{"formula": "Ti2O(PO4)2", "sg": "P-1", "case": "interstitial H, in the growth that favours it most", "xc": "r2SCAN with HSE06 band edges", "formation energy with Fermi level in mid gap [eV]": 0.07}
{"formula": "tetragonal Cu2MgTiS4", "sg": "I-42m", "case": "Ti_Mg, in the growth environment that most promotes this defect", "xc": "r2SCAN with HSE06 band edges", "formation energy with Fermi level in mid gap [eV]": 1.43}
{"formula": "tetragonal K2SrP4O12", "sg": "I-4", "case": "V_O, 8g site at (0.19, 0.75, 0.34), under growth conditions most favorable to the defect", "xc": "r2SCAN with HSE06 band edges", "remark": "further charges may be stable", "formation energy with Fermi level in mid gap [eV]": 1.11}
{"formula": "SrMgSi", "sg": "Pnma", "case": "Mg vacancy, in the growth that favours it most", "xc": "r2SCAN with HSE06 band edges", "formation energy with Fermi level in mid gap [eV]": 1.30}